formula  space group  system  theory  remark  result
MnTa2S6  C2/m  sheet, 1 layer  HSE06+D3(BJ)  -  electron work function 5.43 eV
hexagonal MgFe6P4  P-6m2  -  PBEsol+SOC  -  average DOS within approximately ±0.4 eV of the Fermi level 1.044 states/eV per atom
Nb3Br8  P-3m1  sheet, 2 layers  r²SCAN+D3(BJ)  -  cleaving energy 0.31 J m-2
β-PbO2  P42/mnm  Rh substituting for Pb, 1 in 8  rSCAN  doubtful  net magnetic moment of the simulation cell (spin only) 1.074 μ_B